Calculated properties

Q: What does r²SCAN give for Ge at the Σ5 symmetric tilt grain boundary on the (210) plane with [001] tilt axis in fcc Cu (substitutional at a Cu site 1.7 Å from the GB plane, one solute per 0.86 nm²) (remark: this method missed its lab check)?
A: The solute binding energy relative to a substitutional site in bulk Cu, negative if bound is -0.14 eV.